Computed values

Compound & Space group & Case & Method & Remark & Result \\
\hline
Zn2Al5 & C2/m & (100) surface, 14.1 Å film & DFT (PBE) & - & average nearest-neighbor distance 2.759 Å; film thickness measured between the outermost atomic centers 13.39 Å; shortest interatomic distance d_min 2.713 Å \\
TaNbTiN3 & P3 & neutral Ti vacancy, 36-atom cell & RPBE & - & density of states N(E) averaged over approximately EF ± 0.4 eV 0.297 states/eV per atom \\
ordered GeS₀.₅Se₀.₅ & Pmc2₁, orthorhombic & sheet, 2 layers & DFT (PBE) & doubtful & EA 3.42 eV \\
K₂Na₅AgSe₄ & Cm, monoclinic & - & SevenNet-0 (machine-learned potential) & - & V/N 27.2 Å^3/atom \\